Computed values

[r2SCAN meta-GGA] V5Te4 [#12]: C44 = 37.2 GPa, C55 = 23.6 GPa, C66 = 40.4 GPa, C15 = -0.2 GPa, C25 = 3.4 GPa, C35 = 13.0 GPa
[r2SCAN meta-GGA] Hf6PtAl2 [#189]: C11 = 221 GPa, C12 = 96.3 GPa, C13 = 81.8 GPa, C33 = 212 GPa, C44 = 81.3 GPa
[r2SCAN+U] FeV(P2O7)2 [#1]: C24 = -4.5 GPa, C25 = -1.5 GPa, C26 = 20.3 GPa, C34 = -5.0 GPa, C35 = -4.2 GPa, C36 = 29.4 GPa
[r2SCAN meta-GGA] CsVO2(SeO3) [#4]: C11 = 34.0 GPa, C12 = 17.8 GPa, C13 = 18.5 GPa, C22 = 49.9 GPa, C23 = 29.1 GPa, C33 = 47.0 GPa
[r2SCAN meta-GGA] Y6C2OS3 [#12]: C46 = 15.5 GPa
[r2SCAN meta-GGA] CaLaAl [#194]: C11 = 80.6 GPa, C12 = 31.0 GPa, C13 = 11.8 GPa, C33 = 86.6 GPa, C44 = 28.0 GPa
[r2SCAN meta-GGA] beta-Ba3Ge4: C11 = 53.0 GPa, C12 = 20.6 GPa, C13 = 25.6 GPa, C33 = 56.0 GPa, C44 = 23.1 GPa, C66 = 21.9 GPa
[r2SCAN meta-GGA] Hf3Zr2In2 [C2/m]: C44 = 76.2 GPa, C55 = 52.4 GPa, C66 = 82.3 GPa, C15 = -6.0 GPa, C25 = -0.6 GPa, C35 = 1.9 GPa